formula & symmetry & system & functional & remark & result \\
\hline
CsCuS & Cmcm, no. 63 & neutral Cu vacancy (V_{Cu}), 36-atom simulation cell & DFT-r2SCAN & doubtful & total spin moment ms of the cell 1 Bohr magnetons \\
Sc5Pt4Zn & P4/mmm & Co substituting for Pt (next to 5 Pt, 8 Sc and 1 Zn), 1 in 16 & DFT-r2SCAN & - & ΔE_sub 1.84 eV \\
tetragonal lanthanum orthovanadate & I41/amd, no. 141 & - & MACE-MPA-0 (machine-learned potential) & - & Voigt–Reuss–Hill shear modulus 33.88 GPa; Hill Young's modulus EH 91.94 GPa; C11 175.9 GPa; C12 36.82 GPa; C13 78.24 GPa; C33 264.1 GPa \\
AlGa5P2As4 & C2/m, no. 12 & - & SevenNet-l3i5 (machine-learned potential) & doubtful: the cell and its end members may not have kept one structure & energy of mixing ΔE_mix (reference states: Al3PAs2 and Ga3PAs2, both in space group Immm) -6.173 meV per atom \\
NbFeIrAl & F-43m, no. 216 & - & DFT-PBEsol & - & net magnetization 0.23 μB per atom \\
La2OS2 & Ibam, no. 72 & neutral S vacancy (V_{S}), 30-atom simulation cell & DFT-PBEsol & doubtful: the moment doesn't fit the electron count, so bands are partly filled on this k-mesh & total spin moment ms of the cell 0.922 Bohr magnetons; highest spin moment of any atom 0.031 Bohr magnetons \\
SrAg3Ga2 & P6/mmm, no. 191 & - & DFT-PBEsol & - & density of states within about 0.4 eV of the Fermi energy 0.450 states/eV per atom \\
ZrNbCAs (11-20) & P-3m1, no. 164 & film 5.0 angstroms in thickness & DFT-HSE06 & - & calculated band-gap energy 0.00 eV \\
Li4CaSc3 & Cmmm & - & DFT-PBEsol & - & volume 22.6 Å³ per atom \\
Nb4Co4Si3Ge & P-43m, no. 215 & - & DFT-HSE06 & - & mass density 7.308 g/cc; average nearest-neighbor distance 2.408 Å; lattice constant a 5.579 Å; average distance d_avg from Ge to the 4 nearest atoms 2.438 Å; average distance d_avg from Si to the 4 nearest atoms 2.408 Å \\
Mg2Zn6SeS3Te4 & Fmm2 & - & SevenNet-l3i5 (machine-learned potential) & - & enthalpy of formation -0.71 eV/atom \\
MnAt2 & C2/m & neutral Cu interstitial, 36-atom cell & DD-r²SCANH & - & calculated largest spacing between adjacent energy levels near the Fermi level 1.944 eV; total spin moment ms of the cell 1 Bohr magnetons; highest spin moment of any atom 4.572 Bohr magnetons \\
CsNa2Bi & P-3m1, no. 164 & - & PET-OMAD-S (machine-learned potential) & - & K0 12 GPa \\
HfTi4Mo3Si8 & Pmm2, no. 25 & As on the Si site (As_{Si}) (site 2 of 4), 1/16 substitution & DFT-PBEsol & - & density of states within about 0.4 eV of the Fermi energy 0.571 states/eV per atom \\
LaZn2As2 & - & (10-11) film, about 10 Å thick (on the ordered crystal's own axes) & DFT-PBEsol & - & lattice constant a 4.260 Å; lattice parameter b 15.45 Å; average nearest-neighbor distance 2.563 Å; thickness d from the bottommost to the topmost atom 7.111 Å \\
HfZr2Rh3 & Immm, no. 71 & - & DFT-PBEsol & - & elastic Debye temperature θD 310.2 K \\
Cs4RuO4 & I4/m & N substituting for O, 1 in 16 & DFT-PBEsol & not the ground state & total spin moment ms of the cell 7 Bohr magnetons; highest spin moment of any atom 1.047 Bohr magnetons \\
TiHf2TaSe8 & C2/m, no. 12 & - & r²SCAN+D3(BJ) & - & average distance d_avg from Hf to the 6 nearest atoms 2.645 Å \\
Mg2Ag4SnGeSe8 & C2, no. 5 & - & DFT-r2SCAN & - & hole effective mass (harmonic mean over directions) 0.355 m0; median ħω of optical transitions 4.726 eV; energy of mixing ΔE_mix (reference states: MgAg2GeSe4 and MgAg2SnSe4, both in space group I-4) 2.456 meV per atom \\
Mn2AuC & R-3m & (11-20) surface, 7.2 Å film & WC & doubtful: it includes the strain energy of another functional's geometry & surface energy per unit area 2.36 J/m^2 \\
Li2ZnGeO4 (lithium zinc orthogermanate) & Pmn21, no. 31 & - & DFT-r2SCAN & - & calculated band-gap energy 3.83 eV \\
VPt2S6 & P-3m1, no. 164 & Fe on the vanadium site (Fe_{V}), 1/4 substitution & r²SCAN+rVV10 & - & density of states within about 0.4 eV of the Fermi energy 0.305 states/eV per atom; spin polarization ratio near the Fermi energy 34.31 %; total spin moment ms of the cell 7.144 Bohr magnetons; highest spin moment of any atom 3.283 Bohr magnetons \\
Ir4Co & I4/m & (110) surface, 12.6 Å film & DFT-r2SCAN & - & net magnetization 0.46 μB per atom \\
Ta2NbSi3C6 & P3m1, no. 156 & N on the C site (N_{C}) (site 6 of 6), 1/24 substitution & rev-vdW-DF2 & doubtful: it includes the strain energy of another functional's geometry & ΔE_sub -1.52 eV \\
ZrTiSn2S8 & P2/m & As substituting for S (next to 2 Sn and 1 Zr), 1 in 16 & rVV10 & - & ΔE_sub 1.85 eV \\
In3Ga3N5As & Cm, no. 8 & S on the N site (S_{N}) (site 4 of 5), 1/15 substitution & DFT-r2SCAN & - & lattice constant a 13.19 Å; lattice parameter b 3.539 Å; unit-cell edge length c 8.397 Å; mean dopant-site bond length (CN = 4) 2.545 Å; atomic volume change ΔΩ/Ω0 3.737 % \\
MoOCl4 & I4 & Nb substituting for Mo, 1 in 4 & r²SCAN+D3(BJ) & - & lattice constant a 8.388 Å; unit-cell edge length c 4.019 Å; avg. dopant–NN distance 1.737 Å; atomic volume change ΔΩ/Ω0 0.978 % \\
TaGeTe4 & - & 2D sheet & DFT-r2SCAN & - & workfunction 4.51 eV \\
BiAs3Se6 & P21/m, no. 11 & Br on the Se site (Br_{Se}) (site 2 of 6), 1/24 substitution & DFT-r2SCAN & doubtful & ΔE_sub -0.07 eV \\
HfPt6Ga & P4/mmm & neutral Ga-on-Pt antisite (next to 4 Hf and 8 Pt), 32-atom cell & rev-vdW-DF2 & - & density of states within about 0.4 eV of the Fermi energy 0.316 states/eV per atom \\
Ga2Se3S2 & Cm, no. 8 & - & DFT-r2SCAN & doubtful & hole effective mass (harmonic mean over directions) 0.845 m0 \\
YBiV2O8 (100) & I-4m2, no. 119 & film 3.6 angstroms in thickness & PET-OMat-S (machine-learned potential) & - & surface energy per unit area 0.47 J/m^2 \\